Computed values

Crystal  Symmetry  System  Functional  Remark  Result
Ti3SnSe3Te5  P3m1  -  TM  -  average DOS within approximately ±0.4 eV of the Fermi level 0.609 states/eV per atom
hexagonal ordered Cu5Al0.5In0.5  No. 189  +2% (0001) biaxial strain, out-of-plane dimension fixed  rMS-RPBEl  -  average DOS within approximately ±0.4 eV of the Fermi level 0.291 states/eV per atom
tetragonal MnIr4Ge6  No. 121  -  DFT-HSE06  not the ground state  average DOS within approximately ±0.4 eV of the Fermi level 0.132 states/eV per atom; spin polarization around the Fermi energy -6.27 %; largest on-site spin moment 4.670 Bohr magnetons
trigonal Mo3TaSe8  No. 164  -  rVV10  -  average DOS within approximately ±0.4 eV of the Fermi level 0.516 states/eV per atom
Mo3GaC2  P63/mmc  -  LDA (VWN)  -  average DOS within approximately ±0.4 eV of the Fermi level 0.673 states/eV per atom
ScCu7O12  Im-3  on the lattice of YCu7O12  DFT-PBEsol  -  average DOS within approximately ±0.4 eV of the Fermi level 0.451 states/eV per atom
ZrAu2  Cmmm  -  DFT-r2SCAN  -  average DOS within approximately ±0.4 eV of the Fermi level 0.573 states/eV per atom
monoclinic HfZrW2C2N2  No. 12  using the HfZrTi2C2N2 cell parameters  DFT-PBEsol  -  average DOS within approximately ±0.4 eV of the Fermi level 0.417 states/eV per atom
rhombohedral Nb6Ti7  No. 166  -  DFT-PBEsol  -  average DOS within approximately ±0.4 eV of the Fermi level 1.494 states/eV per atom
orthorhombic Y3Cu4Ge4  No. 71  -  DFT-r2SCAN  -  average DOS within approximately ±0.4 eV of the Fermi level 0.217 states/eV per atom
triclinic Ga2AlTe4  No. 1  -  DFT-r2SCAN  -  average DOS within approximately ±0.4 eV of the Fermi level 0.217 states/eV per atom
rhombohedral Zr2IrCo  No. 166  under +1.5% shear between [110] and [001]  DFT-PBEsol  -  average DOS within approximately ±0.4 eV of the Fermi level 0.756 states/eV per atom; largest on-site spin moment 1.127 Bohr magnetons; E_strained − E_unstrained 0.699 meV per atom; τ 0.861 GPa
KHf2PbS6  C2/c  -  DFT-PBEsol  -  average DOS within approximately ±0.4 eV of the Fermi level 0.477 states/eV per atom
Mn3STe2  P3m1  on the lattice of Zn3STe2  DFT-PBEsol  -  average DOS within approximately ±0.4 eV of the Fermi level 0.881 states/eV per atom; spin polarization around the Fermi energy -49.43 %; largest on-site spin moment 4.217 Bohr magnetons
Ti4Al2Sn5Ge  Cm  -  vdW-DF-C09  -  average DOS within approximately ±0.4 eV of the Fermi level 0.456 states/eV per atom
monoclinic Cu4ZrSnSe6  No. 8  using the Cu4ZrSnS6 cell parameters  DFT-PBEsol  -  average DOS within approximately ±0.4 eV of the Fermi level 0.348 states/eV per atom
triclinic C20H20F6O4PS12  No. 2  at 1.5 GPa  HSE06+D3(BJ)  -  average DOS within approximately ±0.4 eV of the Fermi level 0.056 states/eV per atom
monoclinic Cd2Ru3O8  No. 12  -  DFT-PBEsol  -  average DOS within approximately ±0.4 eV of the Fermi level 0.535 states/eV per atom; G_H 41.89 GPa; modulus of elasticity (Hill average) 115.3 GPa; largest on-site spin moment 0.883 Bohr magnetons; ν_VRH 0.377; polycrystalline longitudinal elastic wave velocity v_l 5.493 km s⁻¹
trigonal Ti9Al3C2N  No. 164  biaxially strained by -1.2% in the (10-10) plane  DFT-r2SCAN  -  average DOS within approximately ±0.4 eV of the Fermi level 0.742 states/eV per atom; E_strained − E_unstrained 3.834 meV per atom; mean in-plane stress σ_∥ (positive = tensile) -3.558 GPa
AgSbSe2  P4mm  -  PBEsol+D3(BJ)  -  average DOS within approximately ±0.4 eV of the Fermi level 0.285 states/eV per atom
triclinic Cu2ZnSnSe2Te2  No. 1  P1 ordering, 50% unlike pairs  DFT-PBEsol  -  average DOS within approximately ±0.4 eV of the Fermi level 0.332 states/eV per atom; ΔE relative to the C2 configuration 48.18 meV per atom
orthorhombic TiPdGe  No. 62  -  DFT-r2SCAN  -  average DOS within approximately ±0.4 eV of the Fermi level 0.414 states/eV per atom
rhombohedral B7N5P2  No. 160  +1.5% (11-20) biaxial strain, out-of-plane dimension fixed  DFT-r2SCAN  -  average DOS within approximately ±0.4 eV of the Fermi level 0.048 states/eV per atom; E_strained − E_unstrained 7.079 meV per atom; mean in-plane stress σ_∥ (positive = tensile) 10.53 GPa
orthorhombic Nb11Ta  No. 65  at 9 GPa  DFT-PBEsol  -  average DOS within approximately ±0.4 eV of the Fermi level 1.327 states/eV per atom
trigonal Ge8SiC7  No. 156  biaxially strained by -0.8% in the (0001) plane  DFT-r2SCAN  -  average DOS within approximately ±0.4 eV of the Fermi level 0.227 states/eV per atom
HfZr2Ni4As4  Pm  -  DFT-r2SCAN  -  average DOS within approximately ±0.4 eV of the Fermi level 0.356 states/eV per atom
trigonal Ti2Si2MoC5  No. 156  P3m1 ordering, 12% unlike pairs  DFT-PBEsol  -  average DOS within approximately ±0.4 eV of the Fermi level 0.323 states/eV per atom; energy difference ΔE with respect to the P3m1 arrangement having 25% dissimilar-atom pairs 11.97 meV per atom
Sr2Hg2As3  C2/m  -  AM05  -  average DOS within approximately ±0.4 eV of the Fermi level 0.073 states/eV per atom
trigonal HfMo3Se2Te6  No. 156  uniaxial [0001] strain of +2.4%, laterally clamped  DFT-PBEsol  -  average DOS within approximately ±0.4 eV of the Fermi level 0.237 states/eV per atom
trigonal Ga6P2NSb3  No. 156  -  DFT-r2SCAN  -  average DOS within approximately ±0.4 eV of the Fermi level 0.129 states/eV per atom
monoclinic PuGe2  No. 15  +0.75% axial strain in the [001] direction  DFT-PBEsol  doubtful: the cells may differ in a second way, such as a distortion that only some of them made, so their differences needn't come from the stated change  average DOS within approximately ±0.4 eV of the Fermi level 2.098 states/eV per atom; E_strained − E_unstrained -0.349 meV per atom; applied uniaxial stress (σ > 0 for tension) 0.254 GPa
trigonal InBi4Se7  No. 164  +2% (0001) biaxial strain, out-of-plane dimension fixed  r2SCAN+D3(BJ)  doubtful: the average over energy may be far from the value at the Fermi level itself, and can even change the other way  average DOS within approximately ±0.4 eV of the Fermi level 0.241 states/eV per atom